First-principles data

Compound	Space group	Theory	Remark	E$_f$ [eV atom⁻¹]	measured
Ba$_2$ZnGe	Amm2, no. 38	PBEsol+D3(BJ)	-	-0.4	-
TiV$_2$Ga$_4$	I4/mmm, no. 139	SevenNet-l3i5 (machine-learned potential)	-	-0.3	-
CdCoNiPb	F$\bar{4}$3m, no. 216	r2SCAN-L	-	0.3	-
Ag2HfWO6	R-3	DFT-LDA	-	-2.3	-
NaAlSbH	P63mc	hybrid DFT (HSE06)	-	-0.3	-
GePb2Te3	P-3m1	PET-OMat-S (machine-learned potential)	-	-0.3	-
La$_4$Ga$_2$Si$_3$Ge$_3$	C2, no. 5	DFT (PBEsol)	-	-0.8	-
CaOsPtSi$_2$	I$\bar{4}$m2, no. 119	hybrid DFT (HSE06)	-	-0.9	-
In$_4$Al$_3$NP$_6$	R3m, no. 160	DFT (r2SCAN)	-	-0.4	-
FeAsTe	P21/c	DFT (r2SCAN)	-	-0.1	-
Ti$_4$Ir	I4/m, no. 87	r2SCAN+rVV10	-	-0.5	-
ordered In$_{0.8}$Ga$_{0.2}$N	Imm2, no. 44	vdW-DF3-opt2	doubtful: it includes the strain energy of another functional's geometry	-0.1	-
LaAg4In	F-43m	DFT-LDA	-	-0.3	-
Pb$_3$CdSnTe$_5$	R3m, no. 160	DFT (PBEsol)	-	-0.3	-
Zn3GaN4	P-43m	PET-OMAD-S (machine-learned potential)	-	0.2	-
Rh$_2$In$_2$Sn	P$\bar{3}$m1, no. 164	PET-MAD-S 1.6 (machine-learned potential)	-	-0.5	-
B19 titanium nickelide	Pmma, no. 51	hybrid DFT (HSE06)	doubtful: it includes the strain energy of another functional's geometry	-0.3	TiNi (B2, Pm-3m): formation enthalpy -67 kJ/mol
Zn$_3$Sc$_2$O$_6$	R3m, no. 160	DFT (r2SCAN)	-	-2.6	-
Mg3STe2	Imm2	DFT (r2SCAN)	-	-1.2	-
CaZnSi	C2/m	DFT (PBEsol)	-	-0.4	-
B$_4$AsBi$_3$	I$\bar{4}$2m, no. 121	DFT-LDA	doubtful: it includes the strain energy of another functional's geometry	0.6	-
scandium orthoniobate	P2$_1$/c, no. 14	DFT (PBEsol)	-	-3.1	-
TiPtCu2	P4/mmm	DFT (PBEsol)	-	-0.3	-
MoPt3	Pmmm	DFT-LDA	doubtful: it includes the strain energy of another functional's geometry	-0.3	-